DFT results

Task: estimate the r2SCAN+rVV10 result for KICl4 (I4/mcm).
Answer: crystal density 2.78 g/cm^3, energy relative to competing phases -55 meV per atom and energy of cohesion 2.32 eV per atom

Q: What does r2SCAN+rVV10 give for La3Th (P21/m)?
A: The crystal density is 7.76 g/cm^3, the energy relative to competing phases is 78 meV per atom, the energy of cohesion is 4.68 eV per atom and the density of states at the Fermi level is 1.34 per eV per atom.

Task: estimate the r²SCAN result for NaSrAs (P-62m, hexagonal).
Answer: crystal density 3.80 g/cm^3, energy relative to competing phases -74 meV per atom and energy of cohesion 2.98 eV per atom

Q: What does r2SCAN+rVV10 give for La3SnB (Pm-3m, cubic)?
A: The crystal density is 6.09 g/cm^3, the energy relative to competing phases is 170 meV per atom, the energy of cohesion is 4.94 eV per atom and the density of states at the Fermi level is 0.35 per eV per atom.

Task: estimate the r²SCAN result for LiMnO4 (Cmcm).
Answer: crystal density 2.93 g/cm^3, energy relative to competing phases 146 meV per atom and energy of cohesion 4.20 eV per atom

Q: What does GGA-PBEsol give for HfTc2Al (Fm-3m, cubic)?
A: The crystal density is 10.88 g/cm^3 and the density of states at the Fermi level is 1.07 per eV per atom.

Task: estimate the GGA-PBEsol result for LiZr3P4 (I4/mmm).
Answer: crystal density 4.71 g/cm^3 and density of states at the Fermi level 0.24 per eV per atom

Q: What does r²SCAN give for BaMo2N4 (I422, tetragonal)?
A: The crystal density is 4.82 g/cm^3, the energy of cohesion is 5.17 eV per atom and the density of states at the Fermi level is 0.28 per eV per atom.

Task: estimate the r²SCAN result for Li2Cd3SiAs4 (C2).
Answer: crystal density 5.10 g/cm^3, energy relative to competing phases 46 meV per atom and energy of cohesion 2.64 eV per atom

Q: What does r²SCAN give for K2HgTiO4 (Amm2)?
A: The crystal density is 5.03 g/cm^3, the energy relative to competing phases is 120 meV per atom and the energy of cohesion is 4.25 eV per atom.

Task: estimate the r2SCAN+rVV10 result for ordered Na0.5Li0.5F (P3m1, trigonal).
Answer: crystal density 2.49 g/cm^3, energy relative to competing phases 101 meV per atom and energy of cohesion 4.12 eV per atom

Q: What does r²SCAN give for Ac4PdTl12 (Im-3m)?
A: The crystal density is 11.48 g/cm^3, the energy relative to competing phases is 6 meV per atom, the energy of cohesion is 2.93 eV per atom and the density of states at the Fermi level is 0.42 per eV per atom.